Computed values

Tetrakis(tert-butoxo)hafnium adsorbed on a full inhibitor layer of bis(dimethylamino)dimethylsilane (bound by SiMe2(NMe2)2 + H* → SiC4H12N* + C2H7N; 2.1 per nm²) on a-SiO2 (4.1 OH/nm²) (1.45 nm² cell, gas at 10 Pa) was studied in transition-state theory on ωB97M-V//r²SCAN+rVV10 (remark: not checked against measurements; crowded by its periodic images; one patch of a glass that a learned potential made; the slab has a lower form; with estimated vibrations), where its log10 of the equilibrium fractional coverage of the molecular (non-dissociated) precursor state at 250 °C, ignoring its reactions equals -7.5.
Within LDA, charge-compensated Ga-doped tetragonal Hf0.75Zr0.25O2 (P42/nmc) with Ga on 6.25% of cation sites and vacancies on 1.56% of O sites (stress-free, one quasi-random Hf23Zr7Ga2O63 cell) (remark: the same calculation in r2SCAN+rVV10 missed its lab check; the tetragonal cell is distorted, and is tetragonal only on average; the cell is held, and may deform if free; functionals disagree widely) is found to have a mean static dielectric constant at fixed strain of 31.1, a smallest principal component of the clamped static dielectric tensor of 20.1, a middle principal static relative permittivity at fixed strain of 30.1 and a greatest principal value of the static relative permittivity tensor at zero strain change of 43.0.
P42/nmc-phase HfO2 with 6.25% Y cation substitution, charge-compensated by vacancies on 1.56% of O sites, plus uncompensated vacancies on another 1.56% of O sites (stress-free, one quasi-random Hf30Y2O62 cell) was studied in HSE06 on r²SCAN+rVV10 geometries (remark: not checked against measurements; the tetragonal cell is distorted, and is tetragonal only on average), where its calculated energy gap (counting any defect levels) equals 2.27 eV.
rutile TiO2 with 1 In for Ti and 1 interstitial Li in 8 formula units (lowest arrangement found, stress-free, space group P1) was studied in PBEsol (remark: not checked against measurements), where its calculated energy gap equals 2.26 eV.
Within r2SCAN, the Ge_Hf defect in ordered Hf0.5Zr0.5O2 (space group P2_1, no. 4) (an ordered alloy) is found to have a number of unpaired electrons in the +2 charge state of 0.0, a number of unpaired electrons in the +1 charge state of 1, a number of unpaired electrons in the 0 charge state of 0.0 and a number of unpaired electrons in the -2 charge state of 0.0.
Within harmonic transition-state theory on optB88-vdW//rev-vdW-DF2, the reaction Ti(CH3)I3* + H* → TiI3* + CH4* on Al-terminated Al3Ti(110) (remark: the same calculation in rev-vdW-DF2 missed its lab check on barriers; a lower path, on which other bonds change too, may exist) is found to have a log₁₀(k1/s⁻¹), forward step, per site with θ = 1 for each adsorbed reactant, T = 200 °C of 1.0, a log₁₀(k1/s⁻¹), forward step, per site with θ = 1 for each adsorbed reactant, T = 300 °C of 3.3, a log₁₀(k1/s⁻¹), forward step, per site with θ = 1 for each adsorbed reactant, T = 400 °C of 4.9 and a base-10 logarithm of the per-site reverse rate constant in s⁻¹ at 300 °C and unit coverages of -3.1.
H in an interstitial site at an edge ⟨a⟩ dislocation on the basal plane of Co (cobalt) (space group P6_3/mmc, no. 194) (Burgers vector 1/3⟨11-20⟩, line along ⟨1-100⟩, glide plane (0001), one defect per 8.7 Å of line) was studied in RPBE, where its dNN(H) in the bulk equals 1.81 Å, its Löwdin partial charge of H in bulk material equals -0.26 e and its Hirshfeld magnetic moment of H in the bulk equals 0.01 μ_B.
The Mn_Si defect in zinc-blende Ge0.5Si0.5 (ordered model, neutral, 3 unpaired electrons, 1e20 defects/cm³) was studied in HSE06 (partly with r²SCAN force constants) + T-matrix and Boltzmann transport (remark: the same calculation in r2SCAN missed its lab check; leaves out scattering by the defect's spin or reorientation; rough, as its electronic state depends on the k-points; the real, disordered material conducts heat much less well), where its average mass-only phonon-defect scattering rate at 0.5 THz equals 0.0013 ns⁻¹, its average mass-only phonon-defect scattering rate at 1 THz equals 0.023 ns⁻¹, its average mass-only phonon-defect scattering rate at 1.5 THz equals 0.14 ns⁻¹, its average mass-only phonon-defect scattering rate at 2 THz equals 0.67 ns⁻¹, its average mass-only phonon-defect scattering rate at 3 THz equals 8.2 ns⁻¹ and its average mass-only phonon-defect scattering rate at 4 THz equals 5.2 ns⁻¹.
gaseous CoClBr2 (name: dibromochlorocobalt) was studied in r²SCAN-D4//ωB97X-D3(BJ) (remark: not checked against measurements), where its vertical ionization potential equals 10.34 eV, its AIE (cation rearranges) equals 10.52 eV and its EA (adiabatic) equals 3.74 eV.
Within transition-state theory on HSE06-D3(BJ)//r²SCAN+rVV10, the reaction C (second layer) + Si (top layer) → C (top layer) + Si (second layer) (direct exchange between the top two layers; the two bonded atoms swap places directly, with no adatom or vacancy to help) on H-covered Si(001)-2×1 (2.36 nm² cell) (remark: not checked against measurements; a spin crossing wasn't calculated; a structure isn't fully relaxed; its electronic state is in doubt) is found to have a log10 of the rate constant in s⁻¹ at 400 °C of -8.6, a log10 of the rate constant in s⁻¹ at 600 °C of -3.5, a log10 of the rate constant in s⁻¹ at 800 °C of -0.3 and a log10 of the rate constant in s⁻¹ at 1000 °C of 1.9.
The Al_Sc defect in Al3Sc (scandium trialuminide) (space group Pm-3m, no. 221) was studied in LAK + defect scattering theory (remark: not checked against measurements), where its Δρ0/c in the dilute limit equals 12.6 μΩ cm per at.%.
An In atom (neighbours O at 2.02, 2.07, 2.11 and 2.17 Å; nearest metal Zn at 3.25 Å; 4.5 Å from the defect) at an O vacancy (charge +1; the missing O was bonded to 1 Ga and 3 Zn; nearest metals Ga at 1.8 Å, Zn at 2.5 Å, Zn at 2.5 Å, Zn at 2.7 Å and Zn at 3.7 Å) in low-density a-InGaZnO4 (ρ = 5.24 g/cm³) was studied in LAK on r²SCAN geometries (remark: a learned potential made the glass; this form is never the stable one in HSE06), where its integrated s spin density within the atom's PAW sphere equals 0.002 electrons, its p-orbital spin population in the atom's PAW sphere equals 0.000 electrons and its d spin density integrated over the atom's PAW sphere equals 0.000 electrons.
the gas-phase reaction TeH(OtBu) → TeH + OtBu was studied in a collision-limit estimate on CCSD(T)//PBE0-D3(BJ) (remark: not checked against measurements; spin-orbit coupling is treated only roughly), where its log10 of the upper limit to the high-pressure-limit rate constant (s⁻¹) at 200 °C equals -5.8, its log10 of the upper limit to the high-pressure-limit rate constant (s⁻¹) at 300 °C equals -1.7 and its log10 of the upper limit to the high-pressure-limit rate constant (s⁻¹) at 400 °C equals 1.1.
the reaction cyclo[CH2CH2CH2CHCHCH]* → chd* + H* on Mo(110) (chd: 1,3-cyclohexadiene) was studied in r²SCAN+rVV10//rev-vdW-DF2 (remark: not checked against measurements), where its energy change of the surface reaction, each species adsorbed on its own equals -0.57 eV.
the gas-phase reaction Ir(iPr-amd)(chd) + H2 → IrH(chd) + HiPr-amd (chd: 1,3-cyclohexadiene, iPr-amd: N,N'-diisopropylacetamidinato) was studied in PBE0-D3(BJ) (remark: not checked against measurements; the saddle lies below the separated products; oxidative addition wasn't searched), where its single-step enthalpy of the transition state relative to separated reactants at 298 K equals 39.0 kJ mol⁻¹ and its S(TS) − ΣS(separated reactants) at 298 K and 1 bar, one step equals -133 J/(mol K).
The reaction RuCp2 → Ru(C5H5)* + C5H5* (RuCp2 = bis(cyclopentadienyl)ruthenium) on Cu2O(100) surface bearing 5.6 bridging OH groups per nm², representing the native oxide of copper (1.43 nm² cell) was studied in HSE06-D3(BJ)//r²SCAN+rVV10 (remark: r2SCAN+rVV10 missed its lab check on barriers; its electronic state is in doubt), where its activation energy from the adsorbed state equals 3.03 eV and its energy of the transition state with respect to the separated reactants equals 2.09 eV.
Within LC-ωPBE-D3(BJ)/SMD//B3LYP-D4 with no outer waters, the ligand exchange [Zn(H2O)6]²⁺ + C3H5NO2S²⁻ ⇄ [Zn(C3H5NO2S)(H2O)2]⁰ + 4 H2O in aqueous medium (ligand, in any protonation state: L-cysteinate) (remark: the same calculation in ωB97M-V/SMD missed its lab check; the method's mean absolute error on like measurements is 8.8 log units) is found to have a binding constant expressed as log10 K at 25 °C of 31.0.
Within B3LYP-D4/C-PCM with 12 explicit outer waters, aqueous [Ru(H2PO4)2(H2O)4]⁺ (octahedral, doublet, ligand bound by 2 phosphoryl O, protonated at phosphoryl O ×4; ligand, in any protonation state: phosphate) is found to have a dav(Ru–O_phosphoryl) of 2.021 Å, a mean ruthenium–oxygen distance for inner-sphere water ligands of 2.077 Å, a number of hydrogen bonds accepted from the solute by outer-shell water molecules of 9 and a number of hydrogen bonds donated to the solute by outer-shell water molecules of 6.
Within HISS, interstitial H near the pseudomorphic Al0.5Ga0.5N/GaN(0001) interface (5.3 Å into the GaN from interface 1, the Ga face, (0001), of GaN against Al0.5Ga0.5N, bonded to 1 N at charge +1, bonded to 3 Ga at charge -1) (remark: one site in one model; the same calculation in HSE06 missed its lab check) is found to have an E(+1/-1) − EV, with EV of GaN of 3.39 eV.
Within ωB97X-D3(BJ), the gas-phase reaction WOF4 + HCl → WOClF3 + HF is found to have a first reactant's reacting W–F bond length of 1.85 Å, a first-reactant Mayer bond order for the W–F bond that undergoes reaction of 1.02, a q(W) (Hirshfeld, reactant 1) of 1.01 e, an internuclear distance of the reacting H–Cl bond in the second reactant of 1.28 Å and a Mayer bond order (MBO) of the reactive H–Cl bond in the second reactant of 0.99.
Within transition-state theory on r²SCAN+rVV10, H2 adsorbed on a full inhibitor layer of acetic acid (bound by AcOH + OH* → C2H3O2* + H2O; 6.7 per nm²) on a-HfO2 (6.7 OH/nm²) (1.19 nm² cell) (remark: this method missed its lab check on layers' densities and losses; one patch of a glass that a learned potential made) is found to have an activation energy for molecular desorption from the Arrhenius equation at 250 °C of 0.00 eV, a base-10 logarithm of the Arrhenius A factor for non-dissociative desorption in s⁻¹ at 250 °C of 12.5, a 150 °C rate constant for desorption as the intact molecule, as log10(k/s⁻¹) of 12.5, a 250 °C rate constant for desorption as the intact molecule, as log10(k/s⁻¹) of 12.5, a 350 °C rate constant for desorption as the intact molecule, as log10(k/s⁻¹) of 12.5 and a 450 °C rate constant for desorption as the intact molecule, as log10(k/s⁻¹) of 12.5.
Within scalar-relativistic r²SCAN, a neutral Sr atom interacting with a neutral Y atom in vacuum (lowest electronic state found, the interaction energy over the bare nuclei's repulsion) (remark: not checked against measurements) is found to have a screening function at an interatomic distance of 2.2 Å of 0.000258, a screening function at an interatomic distance of 2.4 Å of 0.000129, a screening function at an interatomic distance of 2.6 Å of 5.54e-05, a screening function at an interatomic distance of 2.8 Å of -1.08e-05 and a screening function at an interatomic distance of 3 Å of -5.6e-05.
the third transition state in the aqueous cleavage of the Si-O bond of SiF2-O in the ring SiF2O(SiH2O)4 (a cluster model of SiO2) by H3PO4 (3 further explicit waters, etchant at 1 mol/L, associative path; at this point: Si-O breaks) was studied in B3LYP-D4/C-PCM, where its Si-O bond distance (bond to the leaving group) equals 2.347 Å and its magnitude of the unstable-mode frequency equals 135 cm^-1.
Within r²SCAN+rVV10, lone cesium adatom on suspended monolayer graphene with a subnanometre pore of one missing C6 ring, its 6 rim atoms replaced by oxygen (remark: not checked against measurements; leaving the opening costs more) is found to have a penetration barrier through the sheet from the landing site of 0.33 eV.
Within RPBE on rescaled rev-vdW-DF2 geometries, a single Br_Si defect 4.4 Å beneath the Si-terminated t-MoSi2(112) surface (remark: the same calculation in rev-vdW-DF2 missed its lab check on pure metals) is found to have an energy to replace one silicon atom with bromine, referred to gaseous HBr less half a molecule of H2 and to solid silicon of 4.31 eV.
Within ωB97M-V/SMD//B3LYP-D4 with no outer waters, aqueous [Ni(HO2)(H2O)5]⁺ (octahedral, triplet, ligand bound by 1 O, protonated at O; ligand, in any protonation state: peroxide) is found to have an intrinsic atomic orbital partial charge on nickel of 1.38 e, an IAO-derived net charge of bound HO2 of -0.76 e, an average H2O ligand charge (IAO) of 0.08 e, a partial charge on the most positive H atom from intrinsic atomic orbital analysis of 0.433 e and an integrated spin density on Ni of 1.76.
Within ωB97M-V//ωB97X-D3(BJ), e + GeF2Br2 → F + GeFBr2+ + 2e (dissociative ionization, gas phase) (remark: not checked against measurements) is found to have a thermochemical onset at 0 K of 13.59 eV.
Within r²SCAN+rVV10, TiI4 adsorbed on Si(100)-(2×1), with one OH and one H on each dimer, and every OH on the same side of the row (coverage 0.85 per nm², intact) is found to have a net QTAIM charge of the adsorbate of 0.02 e and an adsorbate-induced shift of the vacuum level of 0.68 eV.
Within B2GP-PLYP-D3(BJ)//ωB97X-D3(BJ), gaseous TiF(OH)3 (name: fluorotrihydroxotitanium) (remark: not checked against measurements) is found to have a vertical ionization potential of 12.05 eV, an adiabatic IE of 10.84 eV, an EA (adiabatic) of 0.58 eV and an E(neutral) − E(anion) at the anion's equilibrium geometry of 1.42 eV.
An O atom (bonded to 1 In and 2 Ga; 2.80 Å from the defect) at interstitial H (charge -1; as a hydroxyl; nearest metals Ga at 2.4 Å, In at 2.6 Å, In at 2.6 Å, In at 2.6 Å and In at 2.9 Å) in amorphous mixed oxide of indium, gallium and zinc in the atomic proportions 2:2:1 was studied in r2SCAN (remark: not checked against measurements; a learned potential made the glass; it may ionize in a larger cell; metals trap two of the electrons, and in HSE06 such forms are almost never as stable as charge +1; without the cell's charged background, about 0.2 eV higher per unit of positive charge; with the core hole its sign may differ), where its O 1s XPS binding energy shift (initial-state approximation) referenced to the mean of all O sites in the defect-free film equals -0.64 eV and its O 1s binding energy shift in the initial-state approximation, relative to the same atom without the defect equals -0.10 eV.
bond cleavage in gaseous TaCl4(NH2)⁻ yielding TaCl3(NH2)⁻ and a neutral Cl atom was studied in ωB97M-V//ωB97X-D3(BJ) (remark: not checked against measurements; spin-contaminated), where its dissociation energy at 0 K equals 4.71 eV.
An O atom (bonded to 3 Ga; 3.34 Å from the defect) at an O vacancy (charge 0; the missing O was bonded to 3 Ga; nearest metals Ga at 1.5 Å, Ga at 1.6 Å, Ga at 2.5 Å, Ga at 3.3 Å and Ga at 3.3 Å) in am-Ga2O3 was studied in r2SCAN (remark: not checked against measurements; a learned potential made the glass; with the core hole its sign may differ), where its O 1s XPS binding energy shift (initial-state approximation) referenced to the mean of all O sites in the defect-free film equals 0.17 eV and its O 1s binding energy shift in the initial-state approximation, relative to the same atom without the defect equals 0.16 eV.